bare Pt(111), surface Pt atom (bonded to H and 9 Pt, and to As of the adsorbate; 0.1 Å above the adsorbate-free surface's top heavy atom) beside reacted AsH3 (split into As (on Pt) and 3 × H (on Pt)), coverage 0.94 per nm²; RPBE ΔSCF on r2SCAN+rVV10 geometries (remark: its lab check passed, but had no case like this; other products may be lower); Pt 4f7/2 core-level binding energy (CLBE, Fermi-level reference, aligned to one measured peak) 71.40 eV; Pt 4f7/2 core-level shift with respect to the substrate line 0.34 eV